MACE-MPA-0 (machine-learned potential) predicts that Ni5AlIn2 (space group Cmmm) has a mixing energy relative to Ni5Al3 and Ni5In3 in the Cmmm structure of 28.70 meV/atom.